Pr₂PdO₄ (#64)
functional: r2SCAN
formation energy per atom: -2.76 eV per atom

BaSnS2 (P21/c)
functional: r2SCAN+rVV10
theoretical density: 4.62 g/cm^3
decomposition energy (negative if stable): -15 meV/atom
E$_{coh}$: 4.49 eV per atom
experimental value: density = 4.6298 g/cm³ (monoclinic, from X-ray cell)

CrB-type PtHf, (010) face
functional: r2SCAN+rVV10
WF: 4.16 eV

Zr$_{4}$N (Cmce), (110) face
functional: r2SCAN
WF: 3.37 eV

CuGeAsTe (Pmn2$_{1}$), elements: metals
functional: r2SCAN
lowest formation energy of an A$_{B}$ + B$_{A}$ antisite defect pair: 0.68 eV

YTlTe$_{4}$ (P4/nbm)
functional: r2SCAN+rVV10
atomic volume: 32.9 A^3/atom

DyMn₂Si₂ (#139)
functional: r2SCAN
formation energy per atom: -0.64 eV per atom

Co$_{7}$CuSr$_{16}$Te$_{8}$O$_{48}$ (P$\bar{1}$)
functional: r2SCAN+U
atomic volume: 12.6 A^3/atom